Computed values

At the r2SCAN+rVV10 level, the reaction Ru(tmm)(CO)3 → Ru(tmm)(CO)2* + CO (Ru(tmm)(CO)3 = tricarbonyl(trimethylenemethane)ruthenium) on AlN(0001) with three NH2 and one NH3 per four surface Al atoms (A = 1.00 nm² per cell) (remark: this method missed its lab check on barriers; the polar slab has an unscreened field; the saddle may be that of another motion) shows an activation energy from the adsorbed state of 1.81 eV and a saddle-point energy relative to the isolated reactants of 1.28 eV.
According to HSE06-D3(BJ)//r2SCAN+rVV10, the reaction H* + H* → H2(g) (recombinative desorption) at the two atoms of one dimer (Si-H and Si-H) on otherwise clean Si(001)-2×1 with one Sn atom at the nearest like top-layer site not bonded to the site (A = 2.36 nm² per surface cell) (remark: r2SCAN+rVV10 missed its lab check on barriers) has an activation energy Ea of 2.41 eV and a reverse barrier from the adsorbed products of 0.53 eV.
At the optB88-vdW//r2SCAN+rVV10 level, the reaction APTES → C9H22NO3Si* + H* (by C-H scission, with the H going to the surface's N; APTES = (3-aminopropyl)triethoxysilane) on bare TiN(100) (1.16 nm² cell) (remark: r2SCAN+rVV10 missed its lab check on barriers; crowded by its periodic images) shows an activation energy from the adsorbed state of 1.38 eV and a saddle-point energy relative to the isolated reactants of -1.42 eV.
At the HSE06-D3(BJ)//r2SCAN+rVV10 level, the etch step (*O)2SiF2 + CH2F2(g) → (*O)SiF3 + *OCH2F (CH2F2 breaking the Si-O back bond) on geminal-silanol-terminated α-quartz SiO2(0001) (9.7 OH nm⁻²) (simulation cell of 1.44 nm²) (remark: r2SCAN+rVV10 missed its lab check on barriers; a lower path may exist) shows an activation barrier relative to the adsorbed reactants of 3.37 eV, a ΔETS vs. isolated reactants of 3.05 eV and an Ea,rev of 1.49 eV.
According to ωB97M-V//r2SCAN+rVV10, the reaction HfCl4 → HfCl3* + Cl* on non-crystalline Al2O3 with 7.2 surface OH groups per square nanometer (A = 1.11 nm² per cell) (remark: r2SCAN+rVV10 missed its lab check on barriers; includes a surface proton's move; one patch of a glass that a learned potential made; other bonds change too; the slab has a lower form) has an activation energy from the adsorbed state of 0.19 eV.
At the rev-vdW-DF2//r2SCAN+rVV10 level, the reaction C (second layer) + Si (top layer) → C (top layer) + Si (second layer) (direct exchange between the top two layers; the two bonded atoms swap places directly, with no adatom or vacancy to help) on clean Si(001)-2×1, strained by +3.0% in its plane (2.51 nm² cell) (remark: not checked against measurements; a bare dimer is flat rather than buckled in some state; a structure isn't fully relaxed; its electronic state is in doubt; on this stretched face a flat dimer may be lower; the path was followed in a higher electronic state; the surface rearranged as it relaxed) shows an activation barrier from an intermediate of 1.36 eV and a reverse barrier from an intermediate of 1.88 eV.
According to optB88-vdW//r2SCAN+rVV10, the reaction HfCp(NMe2)3 → C11H22HfN3* + H* (by C-H scission, on the surface's metal atoms; HfCp(NMe2)3 = (cyclopentadienyl)tris(dimethylamido)hafnium) on W(110), with half a layer of O in threefold hollows (2×1) (1.13 nm² cell) (remark: r2SCAN+rVV10 missed its lab check on barriers; crowded by its periodic images) has an activation energy from the adsorbed state of 1.07 eV and a saddle-point energy relative to the isolated reactants of -0.69 eV.
According to ωB97M-V//r2SCAN+rVV10 with a CCSD(T) cluster correction, the etch step (*Ge)(*Si)(*SiH)SiF + HF(g) → (*Si)(*SiH)SiF2 + *GeH (HF breaking the Si-Ge back bond; Ge in place of one of the site's Si neighbours) on Si(100)-(2×1) surface with every surface dimer terminated by one H per atom (surface area of 1.18 nm² per cell) (remark: r2SCAN+rVV10 missed its lab check on barriers) has an activation barrier relative to the adsorbed state of 1.79 eV, a ΔETS (relative to the separated reactants) of 1.46 eV and a reverse reaction barrier of 2.07 eV.
According to r2SCAN+rVV10, the reaction Zn (adatom) + Ga (top layer) → Zn (top layer) + Ga (adatom) (an adatom's exchange into the top layer) on clean (110)-oriented GaP surface (A = 1.25 nm² per surface cell) (remark: not checked against measurements) has an activation energy Ea of 1.34 eV and a reverse barrier from an intermediate of 1.42 eV.
At the RPBE//r2SCAN+rVV10 level, the reaction C6H15O3Si* + H2O → Si(nPr)(OMe)3 + OH* at a full inhibitor layer of trimethoxy(propyl)silane (bound by Si(nPr)(OMe)3 → SiC6H15O3* + ½ H2; 1.9 per nm²) on Ru (0001), bare (A = 1.57 nm² per cell) (remark: r2SCAN+rVV10 missed its lab check on layers' densities and losses) shows an activation energy from the adsorbed state of 0.84 eV, a saddle-point energy relative to the isolated reactants of 1.37 eV, a reaction energy to the adsorbed products, relative to the separated reactants of -0.21 eV, a reaction energy from the separated reactants to the separated products of -1.83 eV and a desorption energy of the gaseous by-product of -1.62 eV.
According to RPBE//r2SCAN+rVV10, the reaction C5H13O2Si* → C3H7* + C2H6O2Si* at a full inhibitor layer of trimethoxy(propyl)silane (bound by Si(nPr)(OMe)3 → SiC5H13O2* + CH2O* + ½ H2; 2.0 per nm²) on Mo (110), bare (A = 1.54 nm² per cell) (remark: r2SCAN+rVV10 missed its lab check on layers' densities and losses; a higher saddle may lie on the way) has a reaction barrier of 1.05 eV.
At the HSE06-D3(BJ)//r2SCAN+rVV10 level, the reaction SnH3* → SnH* + H2(g) (elimination from an adsorbed fragment; the group's H leaves with one of its own H atoms) at two bonded surface atoms (Ge-SnH3 and Ge-H) on otherwise hydrogen-terminated Ge(110) surface (A = 1.36 nm² per surface cell) (remark: not checked against measurements; a higher saddle may lie on the way; the surface rearranged as it relaxed) shows an activation energy Ea of 1.51 eV and a reverse barrier from the adsorbed products of 1.11 eV.
At the r2SCAN on r2SCAN+rVV10 geometries level, the reaction Si-O + H2O → Si-OH + H-O of one molecule with one Si-O bond in Hf2Si2O5N2 in the amorphous state (at the bond with the lowest-energy activated complex found) (remark: barely checked against measurements; a learned potential made the glass; probably about 0.2 eV too low, to judge by coupled cluster on molecules; the search is unsure in glasses with a metal; the attacked bond doesn't fully break; includes the molecule's move from another atom, where it may react more easily) shows a transition-state energy above the molecule's lowest state beside the bond of 0.70 eV.
According to r2SCAN+rVV10, the etch step (*Ge)(*Si)SiF2 + HF(g) → (*Ge)SiF3 + *SiH (HF breaking the Si-Si back bond; once the site has reacted with 1 F2) on F-terminated Si0.5Ge0.5(100)-(2×1) with one F per dimer atom (at the Si that starts bonded to F at 1.59, F at 1.59, Si at 2.34 and Ge at 2.38 Å, whose 2.34 Å bond breaks, 1.22 nm² cell) (remark: this method missed its lab check on barriers; one random arrangement of the alloy) has an activation barrier relative to the adsorbed reactants of 1.46 eV, a ΔETS vs. isolated reactants of 0.93 eV and an Ea,rev of 2.24 eV.
At the rev-vdW-DF2//r2SCAN+rVV10 level, the reaction OctPO3H2 → C8H18O3P* + H* (by O-H scission; OctPO3H2 = octylphosphonic acid) on bare Cu(111) (1.48 nm² cell) (remark: r2SCAN+rVV10 missed its lab check on barriers; crowded by its periodic images) shows an activation energy from the adsorbed state of 0.74 eV and a saddle-point energy relative to the isolated reactants of -0.69 eV.
According to RPBE//r2SCAN+rVV10, the reaction Cl* + H* → HCl(g) (recombinative desorption) at the two atoms of one dimer (C-Cl and C-H) on otherwise H-covered diamond(001)-2×1 (A = 1.01 nm² per surface cell) (remark: r2SCAN+rVV10 missed its lab check on barriers; the products lie above the transition state; the saddle covers only part of the step) has an activation energy Ea of 2.16 eV and an overall kinetic barrier for reaction and desorption (largest cumulative climb between any state and a later one) of 2.41 eV.
According to rev-vdW-DF2//r2SCAN+rVV10, the reaction EtOH → C2H5O* + H* (by C-H scission; EtOH = ethanol) on Pt (111), bare (A = 1.07 nm² per cell) (remark: r2SCAN+rVV10 missed its lab check on barriers; its electronic state is in doubt) has an activation energy from the adsorbed state of 0.58 eV and a saddle-point energy relative to the isolated reactants of -0.06 eV.
At the r2SCAN+rVV10 level, the reaction B-C + NH3 → B-NH2 + H-C of one molecule with one B-C bond in amorphous SiBCN with 8 at.% H (Si28B24N54C8H10 model) (at the bond with the lowest-energy activated complex found) (remark: barely checked against measurements; the glass is a bond-switching model; this glass's gap and easiest reactions may be those of defects; probably about 0.2 eV too low, to judge by coupled cluster on molecules) shows a transition-state energy above the molecule's lowest state beside the bond of 1.07 eV.
At the HSE06-D3(BJ)//r2SCAN+rVV10 level, the reaction O-H* + RuCp2 → O-Ru(C5H5)* + CpH (RuCp2 = bis(cyclopentadienyl)ruthenium) on non-crystalline TiO2 with 4.1 surface OH groups per square nanometer (A = 1.46 nm² per cell) (remark: r2SCAN+rVV10 missed its lab check on barriers; one patch of a glass that a learned potential made) shows an activation energy from the adsorbed state of 1.78 eV and a saddle-point energy relative to the isolated reactants of 0.55 eV.
According to HSE06-D3(BJ)//r2SCAN+rVV10, the reaction N-SiHCl2* + NH3 → N-SiHCl(NH2)* + HCl (co-reactant's ligand exchange; following N-H* + SiHCl3 → N-SiHCl2* + HCl; the grafted Si is bonded to one NH of the surface) on β-Si3N4(0001) terminated with 6.0 NH2 and 6.0 NH groups per nm² (A = 1.50 nm² per surface cell) (remark: r2SCAN+rVV10 missed its lab check on barriers) has an activation barrier relative to the adsorbed state of 0.49 eV, an energy of the transition state above the separated reactants of 0.06 eV and an overall kinetic barrier for reaction and desorption (largest cumulative climb between any state and a later one) of 0.94 eV.
According to HSE06-D3(BJ)//r2SCAN+rVV10, the reaction Te (adatom) + Si (top layer) → Te (top layer) + Si (adatom) (an adatom's exchange into the top layer) on clean Si(001)-(2×1) (A = 2.36 nm² per surface cell) (remark: not checked against measurements; a structure isn't fully relaxed) has an activation energy Ea of 1.80 eV and an Ea,rev of 0.99 eV.
According to rev-vdW-DF2 on r2SCAN+rVV10 geometries, the reaction Si-O + NH3 → Si-NH2 + H-O of one molecule with one Si-O bond in fluorinated silicate glass (SiOF) containing 7 at.% F (Si36F8O68 cell) (one bond picked for low TS energy, r = 1.61 Å, attacked Si coordination: 1 F + 3 O, leaving O coordination: 2 Si, angle at leaving atom: 135°) (remark: barely checked against measurements; the glass is a bond-switching model; other bonds change too; probably about 0.2 eV too low, to judge by coupled cluster on molecules; includes the molecule's move from another atom, where it may react more easily) has a transition-state energy above the molecule's lowest state beside the bond of 1.06 eV.
At the PBE0-D3(BJ) on r2SCAN+rVV10 geometries level, the reaction Si-Si + H2 → Si-H + H-Si of one molecule with one Si-Si bond in silicon (amorphous, hydrogenated, 10 at.% H, cell formula H12Si108) (one Si–Si bond (2.37 Å) chosen for a low-lying TS, with 4 Si around the attacked atom and 4 Si around the leaving atom, whose other bonds lie at 84°, 121° and 131° to it) (remark: barely checked against measurements; a learned potential made the glass; other bonds change too; probably about 0.2 eV too low, to judge by coupled cluster on molecules; the highest of 2 saddles; a higher saddle may lie on the way) shows a transition-state energy above the molecule's lowest state beside the bond of 0.99 eV.
At the HSE06-D3(BJ)//r2SCAN+rVV10 level, the reaction H2O(g) + CH3* → OH* + CH4(g) (exchange with a surface group; the molecule's H atom bonds to the surface group's C atom, and the rest of the molecule stays on the surface) at a surface Ga atom on otherwise clean GaN(11-20) (H adsorbed on a neighboring N atom, simulation cell of 1.14 nm²) (remark: not checked against measurements; the saddle covers only part of the step) shows an energy barrier relative to the adsorbed reactants of 1.39 eV, a ΔETS (vs. separated reactants) of -0.13 eV and an overall kinetic barrier (largest E_later − E_earlier over all pairs of states, counting desorption) of 1.47 eV.
At the HSE06-D3(BJ)//r2SCAN+rVV10 level, the reaction O-H* + MoO2Cl2 → O-MoOCl2(OH)* on hydroxylated m-ZrO2(-111), bridging OH coverage 4.5 nm⁻² (A = 1.33 nm² per cell) (remark: r2SCAN+rVV10 missed its lab check on barriers; includes a rearrangement of the surface) shows an activation energy from the adsorbed state of 1.24 eV.
At the r2SCAN+rVV10 level, the reaction Ga (second layer) + Si (top layer) → Ga (top layer) + Si (second layer) (direct exchange between the top two layers; the two bonded atoms swap places directly, with no adatom or vacancy to help) on clean strained Si(001)-(2×1), ε∥ = −3.0% (A = 2.22 nm² per surface cell) (remark: not checked against measurements) shows an activation barrier from an intermediate of 0.99 eV and an Ea,rev of 1.49 eV.
At the ωB97M-V//r2SCAN+rVV10 level, the ligand transfer F* + AlCl(CH3)2 → CH3* + AlFCl(CH3), which hands CH3 to a top Al atom (originally bonded to 5 F) on AlF3 (amorphous) (surface area of 1.39 nm² per cell) (remark: r2SCAN+rVV10 missed its lab check on barriers; a higher saddle may lie on the way; one site of one small amorphous model; the barrier may be largely the molecule's release from another site) shows an activation barrier relative to the adsorbed state of 1.31 eV, a ΔETS (relative to the separated reactants) of -0.76 eV, a reverse barrier from the adsorbed products of 1.09 eV and an overall barrier height with desorption, max(Ej − Ei) for state j after state i of 1.97 eV.
According to HSE06-D3(BJ)//r2SCAN+rVV10, the reaction Te (adatom) + As (top layer) → Te (top layer) + As (adatom) (an adatom's exchange into the top layer) on clean (110)-oriented GaAs surface (A = 1.35 nm² per surface cell) (remark: not checked against measurements; a spin crossing wasn't calculated; its electronic state is in doubt) has an activation energy Ea of 0.98 eV and an Ea,rev of 0.87 eV.
At the r2SCAN+rVV10 level, the reaction O-H* + MoO2Cl2 → O-MoO2Cl* + HCl (first ligand exchange) on hydroxylated bixbyite Y2O3(111), with 3.1 bridging OH per nm² (1.94 nm² cell) (remark: this method missed its lab check on barriers; a higher saddle may lie on the way; a lower path may exist) shows an activation barrier relative to the adsorbed state of 1.91 eV, an energy of the transition state above the separated reactants of -1.11 eV and a reverse barrier from the adsorbed products of 0.44 eV.
At the r2SCAN+rVV10 level, the reaction Si-Si + H2 → Si-H + H-Si of one molecule with one Si-Si bond in amorphous SiC:H dielectric whose H atomic fraction is 42% (represented by Si40C44H60) (one typical site, d(Si–Si) = 2.41 Å, attacked Si bound to 3 C + 1 Si, leaving Si to 3 C + 1 Si, ∠(attacked–leaving–neighbor) = 100°, 104°, 118°) (remark: barely checked against measurements; the glass is a bond-switching model; other bonds change too; probably about 0.2 eV too low, to judge by coupled cluster on molecules; the highest of 4 saddles; the molecule is no longer intact at the start; the search may have missed a lower form) shows a transition-state energy above the molecule's lowest state beside the bond of 2.16 eV.